DFT results

r²SCAN on HSE06 geometries gives an Ag atom occupying a Si lattice site in 3C-silicon carbide [F-43m, cubic] (3C polytype, charge 0, spin 3/2, about Td symmetry, nucleus: Si with 4 C at 1.85 to 1.89 Å, 3.12 Å from the atom with the most spin, mean of 12 alike) (remark: the isotropic part lacks core polarization) an isotropic ²⁹Si hyperfine parameter A_iso of 5.55 MHz and an anisotropic ²⁹Si hyperfine constant b (A∥ = a + 2b) of -0.22 MHz.